Y6Rh2Al5GaGe4 (Amm2, No. 38) by SevenNet-l3i5 (machine-learned potential) => bulk modulus K 95 GPa
Mg2FeH6 (Fm-3m), +6.75% shear strain between [110] and [001] by BLYP => strain energy E_s 5.373 meV per atom, shear stress σ_s 3.394 GPa
LiHg2AlSe4 (I-42m, No. 121) by PET-OMat-S (machine-learned potential) (remark: without LO-TO splitting) => ω_max(Γ) 336 cm^-1
Ti3MoCo2 (P-3m1, No. 164) by PET-OMat-S (machine-learned potential) => bulk modulus K 170 GPa
Hf3Sc3Ru4Ir2 (P4/mmm, No. 123) by PBEsol => N(E) within ~0.4 eV of E_F 0.291 states/eV per atom, shear modulus (VRH average) 90.04 GPa, E_VRH 234.2 GPa, elastic stiffness coefficient c11 315.7 GPa, elastic stiffness coefficient c12 146.2 GPa, elastic stiffness coefficient c13 121.7 GPa
Sc5Ag4Cd (P4/mmm, No. 123) by HSEsol => average volume per atom 20 Å^3/atom
Cd3Zn5S6Te2 (P3m1), +1.6% biaxial strain in the (0001) plane by PBEsol => strain energy E_s 4.054 meV per atom, mean biaxial stress (tension positive) 1.710 GPa
In2Ga3Al3As8 (P3m1), P3m1 order with 40% unlike pairs by HSE06 => calculated direct gap E_g,dir 0.999 eV, configurational energy relative to the ordered P3m1 structure containing 20% unlike pairs -0.065 meV per atom
La3Ag2NiGa2Sn (Ima2, No. 46) by MACE-MPA-0 (machine-learned potential) => average volume per atom 23 Å^3/atom
MnRh2WO8 (Cmmm), -3.6% biaxial strain in the (100) plane, other dimensions held by PBEsol => net spin moment 0.2 Bohr magnetons per atom
PdPt4 (C2/m), +0.5% uniaxial strain along [010] by PBEsol => N(E) within ~0.2 eV of E_F 1.832 states/eV per atom, strain energy E_s 0.237 meV per atom, uniaxial stress σ (positive in tension) 0.891 GPa
NiAg4 (Immm, No. 71) by r2SCAN => bulk modulus K 118 GPa
K2CeAg2S4 (C2/m, No. 12), uniaxial [001] strain of -3% by HSE06 (remark: doubtful: the pseudopotential, basis or grid may have caused an error) => calculated direct gap E_g,dir 1.643 eV
C13H16Ru (P212121, No. 19), under 4 GPa pressure by HSE06+D3 (remark: doubtful) => hole effective mass (harmonic mean over directions) 5.820 m₀
SnCd3Se4 (I4/mmm), -2% biaxial strain in the (001) plane by r2SCAN => perpendicular strain ε_⊥ along the (001) normal 1.409 %
Ni2Pd4Cu3In3 (P3m1, No. 156) by r2SCAN => average volume per atom 15 Å^3/atom